Calculated properties

Within DFT (r2SCAN), the Σ5 (310) symmetric tilt grain boundary about the [001] axis in L12 Al3Sc, with Ti substituting for Al (areal solute density 0.95 atoms/nm²) (remark: the functionals differ on the solute's moment) is found to have a moment on the Ti solute atom of 0.53 Bohr magnetons.